Computed values

ScPt5As [P4/mmm, #123] by DFT (r2SCAN) -> enthalpy of formation -0.82 eV atom⁻¹
MgMnRhPt [F-43m] by RPA@PBEsol (remark: doubtful: it includes the strain energy of another functional's geometry) -> enthalpy of formation -0.57 eV atom⁻¹
Ti4AuZn3 [P4/mmm, #123] by rev-vdW-DF2 (remark: doubtful: it includes the strain energy of another functional's geometry) -> enthalpy of formation -0.25 eV atom⁻¹
CaY2Au2AgIn3 [Imm2, #44] by r2SCAN+rVV10+SOC (remark: doubtful: it includes the strain energy of another functional's geometry) -> enthalpy of formation -0.75 eV atom⁻¹